Simulation summary

At the r²SCAN+U level, orthorhombic Li₅CuO₃ (lithium copper oxide) (No. 44) shows a magnetic moment of 0.0 μ_B/atom.
According to r2SCAN meta-GGA, trigonal BaMgPdPtO₆ (No. 162) has a magnetic moment of 0.0 μ_B/atom.